## aqueous [Cu(C2H3O2)(OH)]⁻, linear, singlet, ligand bound by 1 carboxyl O; ligand, in any protonation state: acetate
ωB97M-V/SMD//B3LYP-D4 with no outer waters results
WBI(Cu–O_carboxyl): 0.24
WBI of the Cu–O(hydroxide) bond: 0.30